Simulation summary

## Ru(0001), with a quarter layer of O in hcp hollows (2×2), C atom (in C3H7ClSi; bonded to 2 H, C and Si) of reacted Si(nPr)Cl3 (split into C3H7ClSi (on O and Ru) and 2 × Cl (on Ru)), coverage 0.99 per nm²
PBEsol ΔSCF on r²SCAN+rVV10 geometries results
remark: its lab check passed, but had no case like this; other products may be lower
Fermi-referenced C 1s XPS binding energy calibrated to a single measured peak: 283.79 eV

## adsorbate-free W(110), C atom (in C8H10O2Ru; bonded to O and Ru, and to 3 W of the surface; C-O 1.38 Å, C-Ru 2.10 Å, C-surface W 2.05 to 2.33 Å) of reacted tricarbonyl(2,3-dimethylbutadiene)ruthenium (split into C8H10O2Ru (on W) and CO (on W)), 0.88 nm⁻² coverage
PBEsol ΔSCF on r²SCAN+rVV10 geometries results
remark: its lab check passed, but had no case like this; other products may be lower
Fermi-referenced C 1s XPS binding energy calibrated to a single measured peak: 284.67 eV

## Si(100)-(2×1), with one OH and one H on each dimer, and every OH on the same side of the row, C atom (in CO; bonded to O, and to 2 Si of the surface) of reacted CO (inserted into a surface Si-Si bond), coverage 0.85 per nm²
HSE06 ΔSCF on r²SCAN+rVV10 geometries results
remark: other products may be lower; less sure, as electrons probably drifted into a level that the hole pulls down
C 1s core-level binding energy (CLBE, from the surface's pre-adsorption vacuum level, aligned to one measured peak): 290.07 eV

## (2×1)-reconstructed Si0.5Ge0.5(100) with each dimer atom capped by a single H, C atom (in C2H5; bonded to 2 H and C, and to Si of the surface) of reacted AlEt3 (split into C4H10Al (on Ge) and C2H5 (on Si)), 0.82 nm⁻² coverage
r²SCAN ΔSCF on r²SCAN+rVV10 geometries results
remark: its lab check passed, but had no case like this; one random arrangement of the alloy; other products may be lower
C 1s core-level binding energy (CLBE, from the surface's pre-adsorption vacuum level, aligned to one measured peak): 289.48 eV

## hydroxylated α-Al2O3(0001) slab carrying 15.3 bridging OH groups per square nanometer of surface, C atom (in a molecule with no bond to the surface; bonded to H and 2 C; one of 5 alike) of intact adsorbed aniline, 0.73 nm⁻² coverage
r²SCAN ΔSCF on r²SCAN+rVV10 geometries results
C 1s core-level binding energy (CLBE, from the surface's pre-adsorption vacuum level, aligned to one measured peak): 289.37 eV

## α-cristobalite SiO2(101) with 4.9 single silanols per nm², C atom (in a molecule with no bond to the surface; bonded to H and 2 O) of intact adsorbed HCOOH, coverage 0.61 per nm²
PBEsol ΔSCF on r²SCAN+rVV10 geometries results
remark: its lab check passed, but had no case like this; less sure, as electrons probably drifted into a level that the hole pulls down
C 1s core-level binding energy (CLBE, from the surface's pre-adsorption vacuum level, aligned to one measured peak): 295.33 eV

## amorphous HfO2 with 6.7 OH per nm², C atom (bonded to H, C and N; 1.1 Å below the adsorbate-free surface's top heavy atom) of intact adsorbed imidazole, coverage 0.84 per nm²
HSE06 ΔSCF on r²SCAN+rVV10 geometries results
remark: its lab check passed, but had no case like this; one small patch, and a learned potential made the glass
C 1s core-level binding energy (CLBE, from the surface's pre-adsorption vacuum level, aligned to one measured peak): 290.23 eV

## p(2×1)-O/Mo(110) (0.5 ML, threefold hollow), C atom (in CH3AlCl; bonded to 3 H and Al) of reacted AlMe2Cl (split into CH3AlCl (on Mo and O) and CH3 (on Mo)), 0.89 nm⁻² coverage
r²SCAN ΔSCF on r²SCAN+rVV10 geometries results
remark: its lab check passed, but had no case like this; other products may be lower; the hole is probably overscreened in this small cell
Fermi-referenced C 1s XPS binding energy calibrated to a single measured peak: 284.04 eV

## bare NiSi(010), in the setting Pnma, whose b is the shortest axis, C atom (in C2H6ClSi; bonded to 3 H and Si; one of 2 alike) of reacted SiMe2Cl2 (split into C2H6ClSi (on Ni and Si) and Cl (on Si)), coverage 0.89 per nm²
PBEsol ΔSCF on r²SCAN+rVV10 geometries results
remark: its lab check passed, but had no case like this; the thin slab distorts; the surface is metastable, as it has a lower form; other products may be lower
Fermi-referenced C 1s XPS binding energy calibrated to a single measured peak: 284.13 eV

## clean (001)-oriented C54 TiSi2 surface, C atom (bonded to H and 2 C; one of 4 alike) of intact adsorbed RuCp2, 0.64 nm⁻² coverage
PBEsol ΔSCF on r²SCAN+rVV10 geometries results
remark: its lab check passed, but had no case like this; the thin slab distorts; the surface is metastable, as it has a lower form; partly dissociated, with a bond stretched by over 18%; a charge-transfer final state, so the main line may lie higher
Fermi-referenced C 1s XPS binding energy calibrated to a single measured peak: 284.21 eV

## bare TaC(100), surface C atom (bonded to 6 Ta; 2.2 Å below the surface's top heavy atom; one of 13 alike)
r²SCAN ΔSCF on r²SCAN+rVV10 geometries results
remark: its lab check passed, but had no case like this
Fermi-referenced C 1s XPS binding energy calibrated to a single measured peak: 283.35 eV
ΔBE(C 1s) vs. the substrate peak: 0.26 eV
initial-state part of BE(C 1s) − BE(substrate C 1s): 0.19 eV
screening component of the substrate-referenced carbon 1s binding-energy shift: 0.07 eV

## a-InGaZnO4 functionalized with OH at 6.9 groups/nm², C atom (bonded to 3 H and N; one of 8 alike) of intact adsorbed Zr(NMe2)4, 0.86 nm⁻² coverage
PBEsol ΔSCF on r²SCAN+rVV10 geometries results
remark: its lab check passed, but had no case like this; one small patch, and a learned potential made the glass; the surface is metastable, as it has a lower form; at best metastable, as a reacted form is lower
C 1s core-level binding energy (CLBE, from the surface's pre-adsorption vacuum level, aligned to one measured peak): 290.49 eV

## NH2/NH-terminated β-Si3N4(0001) with 6.0 NH2 nm⁻² and 6.0 NH nm⁻², C atom (in C5MoO5; bonded to O and Mo; C-O 1.15 Å, C-Mo 2.04 Å; one of 4 alike) of the adsorbed product of the step Mo(CO)6 → Mo(CO)5* + CO, 0.67 nm⁻² coverage
HSE06 ΔSCF on r²SCAN+rVV10 geometries results
remark: its lab check passed, but had no case like this; the product may have lower forms
C 1s core-level binding energy (CLBE, from the surface's pre-adsorption vacuum level, aligned to one measured peak): 291.22 eV

## hydroxylated monoclinic ZrO2(-111), with 4.5 bridging OH per nm², C atom (in C7H12NOZr; bonded to 3 H and N; one of 2 alike) of the adsorbed product of the step O-Zr(C5H5)(NMe2)2* + H2O → O-Zr(C5H5)(NMe2)(OH)* + HNMe2 (earlier: ZrCp(NMe2)3 binds at O-H and loses NMe2 as HNMe2), coverage 0.75 per nm²
HSE06 ΔSCF on r²SCAN+rVV10 geometries results
remark: its lab check passed, but had no case like this; the product may have lower forms
C 1s core-level binding energy (CLBE, from the surface's pre-adsorption vacuum level, aligned to one measured peak): 290.06 eV

## bare (100) face of TiN, C atom (bonded to H, O and C, and to Ti of the surface) of intact adsorbed butanal, 0.86 nm⁻² coverage
PBEsol ΔSCF on r²SCAN+rVV10 geometries results
remark: its lab check passed, but had no case like this
Fermi-referenced C 1s XPS binding energy calibrated to a single measured peak: 284.59 eV

## bare (110) face of RuAl, C atom (bonded to H, 2 C and Hf) of intact adsorbed HfCp(NMe2)3, 1.00 nm⁻² coverage
r²SCAN ΔSCF on r²SCAN+rVV10 geometries results
remark: its lab check passed, but had no case like this; partly dissociated, with a bond stretched by over 18%; at best metastable, as a reacted form is lower
Fermi-referenced C 1s XPS binding energy calibrated to a single measured peak: 283.47 eV

## uncovered (111) face of CoSi2 with a terminal silicon–cobalt–silicon trilayer, C atom (bonded to 3 F and C; 2.9 Å above the adsorbate-free surface's top heavy atom) of intact adsorbed hexafluoroacetylacetone (enol), 0.91 nm⁻² coverage
r²SCAN ΔSCF on r²SCAN+rVV10 geometries results
remark: its lab check passed, but had no case like this
Fermi-referenced C 1s XPS binding energy calibrated to a single measured peak: 291.21 eV

## (2×2) phase of fcc-site O on Ir(111) at 1/4 ML coverage, C atom (bonded to H, 2 C and Ru, and to Ir of the surface) of intact adsorbed Ru(EtCp)2, 0.98 nm⁻² coverage
r²SCAN ΔSCF on r²SCAN+rVV10 geometries results
remark: its lab check passed, but had no case like this; partly dissociated, with a bond stretched by over 18%
Fermi-referenced C 1s XPS binding energy calibrated to a single measured peak: 284.89 eV

## bare Al(111), C atom (bonded to 2 C and O, and to Al of the surface) of intact adsorbed acetylacetone (enol), coverage 0.91 per nm²
r²SCAN ΔSCF on r²SCAN+rVV10 geometries results
remark: its lab check passed, but had no case like this
Fermi-referenced C 1s XPS binding energy calibrated to a single measured peak: 285.49 eV

## distorted form of the adsorbate-free c-TaN(100) surface, C atom (bonded to 3 H and N; one of 2 alike) of intact adsorbed SiMe3(NMe2), 0.65 nm⁻² coverage
r²SCAN ΔSCF on r²SCAN+rVV10 geometries results
remark: its lab check passed, but had no case like this; the thin slab distorts; the surface is metastable, as it has a lower form; the slab is probably too thin, so it may be 0.4 eV off; at best metastable, as a reacted form is lower; the hole is probably overscreened in this small cell
Fermi-referenced C 1s XPS binding energy calibrated to a single measured peak: 287.00 eV

## bare AlN(10-10), C atom (in CF; bonded to F, and to N and Al of the surface) of reacted CF2 (split into CF (on Al and N) and F (on Al)), coverage 1.08 per nm²
PBEsol ΔSCF on r²SCAN+rVV10 geometries results
remark: its lab check passed, but had no case like this; other products may be lower; less sure, as electrons probably drifted into a level that the hole pulls down
C 1s core-level binding energy (CLBE, from the surface's pre-adsorption vacuum level, aligned to one measured peak): 291.86 eV